Task: estimate the rVV10 result for C2H12F6N6Ti [C2/m] (-1.2% biaxial strain in the (001) plane).
Answer: energy relative to the unstrained cell 0.661 meV/atom and mean in-plane stress, positive in tension -0.876 GPa

Q: What does PET-OMat-S (machine-learned potential) give for tetragonal Ca2InBi5 [I4/mmm, tetragonal] (remark: without LO-TO splitting)?
A: The top optical phonon is 137 cm-1.